Computed values

formula  space group  case  method  result
cubic cadmium(II) selenide  #216  (110) biaxial strain, ε∥ = -3%, ε⊥ = 0  r2SCAN-L  strain energy 19.99 meV atom⁻¹; avg. in-plane stress (+ = tension) -3.575 GPa
tetragonal InGa2P3  #119  ε_biax = -1.5% in the (001) plane  GFN1-xTB (tight binding)  strain energy 3.384 meV atom⁻¹; avg. in-plane stress (+ = tension) -1.568 GPa
fluorite-type AuIn2  -  uniaxial strain ε = -1.6% along [111]  PET-OMAD-S (machine-learned potential)  strain energy 0.958 meV atom⁻¹; uniaxial stress (tension positive) -0.849 GPa
tetragonal ordered In0.5Al0.5P  #115  ε_biax = +3% in the (001) plane  GFN1-xTB (tight binding)  strain energy 10.58 meV atom⁻¹; avg. in-plane stress (+ = tension) 2.315 GPa